DFT results

hexagonal ZrSeTe in #186
functional: vdW-DF-cx
remark: doubtful
density of states within about 0.2 eV of the Fermi level: 0.199 states/eV per atom

orthorhombic Y$_2$Mg$_3$Cd$_5$ in #38
functional: optB88-vdW
density of states within about 0.2 eV of the Fermi level: 0.559 states/eV per atom